First-principles data

| compound | space group | system | functional | remark | work function φ [eV] |
|---|---|---|---|---|---|
| NaSn2As2 | R-3m | (11-20) slab, film thickness 4.1 Å | r2SCAN+SOC | - | 4.34 |
| RuIrSi2 | - | slab cut parallel to the (110) plane, around 15 Å in thickness | DFT (PBEsol) | - | 4.90 |
| HfTaSe4 | P2/m | 2D sheet, 1-layer slab | rev-vdW-DF2 | - | 4.91 |
| Ta3CrTe3Se5 | - | 2D sheet | DFT (PBE) | doubtful | 4.63 |